MnFe2Ni9 (P4/mmm), -1.5% biaxial strain in the (110) plane | revPBE | electronic DOS in a window of about ±0.4 eV centered on the Fermi energy: 0.786 states/eV per atom | spin polarization ratio near the Fermi energy: -34.20 % | maximum local spin moment: 3.153 μ_B
rhombohedral Sb | PBEsol (remark: doubtful: the k-mesh, or the interpolation on it, may be too coarse) | electronic DOS in a window of about ±0.4 eV centered on the Fermi energy: 0.201 states/eV per atom